First-principles data

At the r2SCAN level, an extra Pt atom in amorphous Ru37Ta37N26 (relaxed from the largest voids, mean over sites) (remark: a learned potential made the glass) shows a Bader charge of Pt (at rest) of -1.26 e, a Bader volume of Pt (at rest) of 20.6 Å³, a magnetic moment of Pt (at rest) of 0 μB and a distance from Pt to its nearest atom (at rest) of 2.49 Å.